Calculated properties

transition-state theory on HSE06-D3(BJ)//r2SCAN+rVV10 run on amorphous SiO2 with 4.1 OH per nm², bis(ethylcyclopentadienyl)ruthenium adsorbed on a full inhibitor layer of hexamethyldisilazane (bound by SiMe3(NHSiMe3) + H* → SiC3H9* + SiC3H11N; 2.8 per nm²), 1.45 nm² cell (remark: not checked against measurements; one patch of a glass that a learned potential made; the slab has a lower form; with estimated vibrations) finished: lg(k_des/s⁻¹), molecular desorption, T = 150 °C = 12.3